{"formula": "GdCrH9", "sg": "P-6m2", "case": "element: H", "xc": "a learned potential, harmonic, on a structure that the potential relaxed and DFT didn't", "lowest zone-center optical phonon frequency (MLIP, imaginary shown as negative) [1/cm]": 89, "maximum phonon frequency at Γ from a machine-learned interatomic potential (no NAC) [1/cm]": 2074, "lowest vibrational wavenumber among modes that double the unit cell (machine-learned force field, negative when imaginary) [1/cm]": 55, "largest imaginary phonon frequency from a machine-learning potential (given as negative, 0 if none) [1/cm]": 0, "maximum phonon frequency (machine-learning potential) [1/cm]": 2089, "average phonon frequency from a machine-learning interatomic potential [1/cm]": 959}